* Al39 As1 P40 [Cm], (20-1) surface: r2SCAN meta-GGA (remark: perhaps lowered by a distortion) surface energy 1.14 J/m2
* Al1 Mo2 Re1 [Fm-3m], (221) surface: r2SCAN meta-GGA surface energy 2.55 J/m2
* Cu6Ge [R-3m], (01-12) surface: r2SCAN meta-GGA surface energy 1.47 J/m2
* C2 N1 Zr8 [C2/m], (100) surface: r2SCAN+rVV10 surface energy 1.96 J/m2
* Ag1 Cs1 Hf1 S1 Te2 [P21/m], (10-1) surface: r2SCAN+rVV10 (remark: may be polar) surface energy 0.66 J/m2
* Bi3 I1 O2 S2 [I4mm], (001) surface: r2SCAN+D4 surface energy 0.22 J/m2
* ordered Sr0.25Ca0.75Zr4C3N2 [R-3m], (0001) surface: r2SCAN meta-GGA surface energy 1.53 J/m2
* N8 Na1 Ti7 [Fm-3m], (100) surface: r2SCAN meta-GGA surface energy 1.21 J/m2
* Ag3 Al2 C1 [P63/mmc], (0001) surface: r2SCAN meta-GGA surface energy 0.80 J/m2
* ordered InSb0.25As0.75 [P21/m], (100) surface: r2SCAN+rVV10 (remark: perhaps lowered by a distortion) surface energy 0.45 J/m2
* FePd7 [I4/mmm], (114) surface: r2SCAN meta-GGA surface energy 1.59 J/m2
* Ge1 N3 Sc3 [Cm], (001) surface: r2SCAN meta-GGA surface energy 0.21 J/m2
* O1 Pb1 [R-3], (02-21) surface: r2SCAN meta-GGA surface energy 0.24 J/m2
* B3 In4 Pd20 [P-3m1], (10-11) surface: r2SCAN meta-GGA surface energy 1.34 J/m2
* As5 B4 Ga1 [C2], (001) surface: r2SCAN+rVV10 surface energy 1.27 J/m2
* Au5 Cu2 Ni1 [P4/mmm], (001) surface: r2SCAN meta-GGA surface energy 0.91 J/m2
* Bi1 Pd1 [Cmc21], (111) surface: r2SCAN meta-GGA surface energy 0.57 J/m2
* Ac2 O3 [Pnma], (001) surface: r2SCAN+rVV10 surface energy 1.08 J/m2
* Ru5ZnAl7 [P-1], (231) surface: r2SCAN meta-GGA surface energy 1.97 J/m2
* Sc4NiPd3 [Im-3m], (211) surface, no spin: r2SCAN meta-GGA surface energy 1.45 J/m2
* HfNb4C3NH [Cm], (010) surface: DFT (PBEsol) surface energy 1.94 J/m2
* As4 B1 Ga3 [Pmn21], (120) surface: r2SCAN meta-GGA surface energy 0.66 J/m2
* In6 Se7 [P21/m], (10-2) surface: r2SCAN+rVV10 surface energy 0.41 J/m2
* ordered BeGe0.5Si0.5P2 [I-42m], (213) surface: r2SCAN+rVV10 (remark: may be polar) surface energy 1.56 J/m2